crystal	system	method	remark	lower limit of log10 of the uptake rate on H-covered Ru over that on SiO2 (150 °C)	lower limit of log10 of the uptake rate on H-covered Ru over that on SiO2 (250 °C)	upper limit of log10 of the uptake rate on H-covered Ru over that on SiO2 (150 °C)	upper limit of log10 of the uptake rate on H-covered Ru over that on SiO2 (250 °C)
Ru(0001), with a full layer of H in fcc hollows versus amorphous SiO2 with 4.1 OH per nm²	initial uptake of HfCl4 after the inhibitor (dimethylamino)trimethylsilane (100 Pa; a layer with a one-molecule gap in each cell wherever it stays), precursor at 10 Pa	transition-state theory on optB88-vdW//r2SCAN+rVV10 (no better than guessing on published processes)	r2SCAN+rVV10 missed its lab check on sticking probabilities; first steps on ideal surfaces, not a film's selectivity; one patch of a glass that a learned potential made; the limits are for a further step that takes 1 s or no time; the slab has a lower form; this approach missed its lab check on selectivity; uptake on SiO2 may be too high	-17.5	-16.7	-12.4	-10.2